BaNiAs [P63/mmc]; PBEsol; density ρ: 6.52 g/cm^3; DOS at the Fermi level: 0.89 per eV per atom
beta-Li3PO4 [Pmn21]; r2SCAN; density ρ: 2.51 g/cm^3; decomposition energy (negative if stable): -151 meV per atom; E_coh: 5.02 eV per atom [measured: density = 2.46 g/cm³ (lithiophosphate, measured specific gravity)]
tetragonal Ag2KS4Ta [I-42m, tetragonal]; r²SCAN+rVV10; density ρ: 4.82 g/cm^3; decomposition energy (negative if stable): 28 meV per atom; E_coh: 4.33 eV per atom
tetragonal CoY2 [I4/mcm, tetragonal]; PBE; density ρ: 5.60 g/cm^3; decomposition energy (negative if stable): 75 meV per atom; E_coh: 4.56 eV per atom; DOS at the Fermi level: 1.42 per eV per atom
Rb2ThF6 [P-62m]; r2SCAN; density ρ: 5.49 g/cm^3; E_coh: 5.27 eV per atom
monoclinic lithium sodium carbonate [C2/m, monoclinic]; r2SCAN; density ρ: 2.61 g/cm^3; decomposition energy (negative if stable): 24 meV per atom; E_coh: 5.05 eV per atom
cubic Pd7Rh6Th4 [Im-3m, cubic]; r2SCAN; density ρ: 12.38 g/cm^3; decomposition energy (negative if stable): 84 meV per atom; E_coh: 5.77 eV per atom; DOS at the Fermi level: 0.80 per eV per atom
cubic Pb3Sn [Pm-3m, cubic]; r²SCAN+rVV10; density ρ: 10.34 g/cm^3; decomposition energy (negative if stable): 55 meV per atom; E_coh: 3.14 eV per atom; DOS at the Fermi level: 0.48 per eV per atom
CdZnP2O7 [C2]; r2SCAN; density ρ: 4.64 g/cm^3; decomposition energy (negative if stable): 9 meV per atom; E_coh: 4.80 eV per atom
orthorhombic IrMoP [Pnma, orthorhombic]; r2SCAN; density ρ: 12.76 g/cm^3; decomposition energy (negative if stable): 47 meV per atom; E_coh: 5.93 eV per atom; DOS at the Fermi level: 0.19 per eV per atom
trigonal gadolinium oxyselenide [P-3m1, trigonal]; r2SCAN; density ρ: 7.83 g/cm^3; decomposition energy (negative if stable): -105 meV per atom; E_coh: 6.59 eV per atom
B2 AgMg [Pm-3m, cubic]; r2SCAN; density ρ: 6.09 g/cm^3; decomposition energy (negative if stable): -29 meV per atom; E_coh: 2.50 eV per atom; DOS at the Fermi level: 0.27 per eV per atom [measured: density = 6.033 g/cm³ (beta', single crystal, 300 K)]
rhombohedral Ac2CeO5 [R-3m, rhombohedral]; r2SCAN; density ρ: 8.50 g/cm^3; decomposition energy (negative if stable): 55 meV per atom; E_coh: 6.76 eV per atom
tetragonal BeOs2 [I4/mcm, tetragonal]; PBE; density ρ: 17.93 g/cm^3; decomposition energy (negative if stable): 85 meV per atom; E_coh: 6.89 eV per atom; DOS at the Fermi level: 0.78 per eV per atom
cubic AuLi2Pd [Fm-3m, cubic]; r2SCAN; density ρ: 9.67 g/cm^3; decomposition energy (negative if stable): 13 meV per atom; E_coh: 3.15 eV per atom; DOS at the Fermi level: 0.22 per eV per atom
trigonal Bi2O6Sr [P-31m, trigonal]; r2SCAN; density ρ: 6.92 g/cm^3; decomposition energy (negative if stable): 21 meV per atom; E_coh: 4.09 eV per atom
alpha-NaVO3 [C2/c]; r2SCAN; density ρ: 2.92 g/cm^3; decomposition energy (negative if stable): -45 meV per atom; E_coh: 5.36 eV per atom [measured: density = 2.91 g/cm³ (α, monoclinic, single crystal, calculated from measured cell, X-ray density)]
monoclinic Cu2SiTe3 [Cc, monoclinic]; r2SCAN; density ρ: 5.73 g/cm^3; decomposition energy (negative if stable): 19 meV per atom; E_coh: 3.32 eV per atom [measured: Cu2SiTe3 (cubic, F-43m): density = 5.69 g/cm³ (calculated from X-ray cell)]
Zr3Ga2 [P4/mbm]; r2SCAN; density ρ: 6.86 g/cm^3; decomposition energy (negative if stable): -10 meV per atom; E_coh: 5.17 eV per atom; DOS at the Fermi level: 0.66 per eV per atom
rhombohedral BeNd2O6Ti [R-3, rhombohedral]; r2SCAN; density ρ: 6.84 g/cm^3; decomposition energy (negative if stable): 130 meV per atom
orthorhombic CdCsO9P3 [Pnma, orthorhombic]; r2SCAN; density ρ: 3.48 g/cm^3; decomposition energy (negative if stable): -14 meV per atom; E_coh: 4.97 eV per atom
tetragonal KNaO [P4/nmm, tetragonal]; r2SCAN; density ρ: 2.67 g/cm^3; decomposition energy (negative if stable): 2 meV per atom; E_coh: 2.85 eV per atom
trirutile magnesium tantalate; r2SCAN; density ρ: 7.81 g/cm^3; E_coh: 6.99 eV per atom
tetragonal Hf3Te2 [I4/mmm, tetragonal]; r2SCAN; density ρ: 10.20 g/cm^3; decomposition energy (negative if stable): -41 meV per atom; E_coh: 5.42 eV per atom; DOS at the Fermi level: 0.37 per eV per atom
Ag2BiSbO6 [R3]; r2SCAN; density ρ: 7.46 g/cm^3; decomposition energy (negative if stable): 84 meV per atom; E_coh: 3.62 eV per atom
Ba4Bi3 [I-43d]; PBE; density ρ: 6.37 g/cm^3; decomposition energy (negative if stable): 15 meV per atom; E_coh: 3.10 eV per atom; DOS at the Fermi level: 1.09 per eV per atom
trigonal Ga3Pt2 [P-3m1, trigonal]; r2SCAN; density ρ: 12.15 g/cm^3; decomposition energy (negative if stable): 19 meV per atom; E_coh: 4.61 eV per atom; DOS at the Fermi level: 0.24 per eV per atom
tetragonal B4MgMo4 [P-4m2, tetragonal]; r²SCAN+rVV10; density ρ: 7.39 g/cm^3; decomposition energy (negative if stable): 25 meV per atom; E_coh: 6.12 eV per atom; DOS at the Fermi level: 0.30 per eV per atom
orthorhombic AcCa2Ge2Pt [Pnma, orthorhombic]; r2SCAN; density ρ: 6.67 g/cm^3; E_coh: 4.38 eV per atom; DOS at the Fermi level: 0.383 per eV per atom
orthorhombic BeLu2O4 [Pnma, orthorhombic]; r2SCAN; density ρ: 8.36 g/cm^3; decomposition energy (negative if stable): 72 meV per atom; E_coh: 6.94 eV per atom
tetragonal BaRh2Sb2 [I4/mmm, tetragonal]; r²SCAN+rVV10; density ρ: 7.96 g/cm^3; DOS at the Fermi level: 0.677 per eV per atom
tetragonal lanthanum tetraboride [P4/mbm, tetragonal]; r2SCAN; density ρ: 5.39 g/cm^3; decomposition energy (negative if stable): -28 meV per atom; E_coh: 6.36 eV per atom; DOS at the Fermi level: 0.11 per eV per atom [measured: density = 5.4 g/cm³ (tetragonal)]